Calculated properties

Within HSE06 with spin–orbit coupling, electrons in Sr(HSeO3)2 [P-1] is found to have a Seebeck coefficient (1e+18 cm⁻³ doping, 900 K) of -824 uV/K, a Seebeck coefficient (1e+19 cm⁻³ doping, 900 K) of -626 uV/K, a Seebeck coefficient (1e+20 cm⁻³ doping, 900 K) of -428 uV/K and a Seebeck coefficient (1e+21 cm⁻³ doping, 900 K) of -230 uV/K.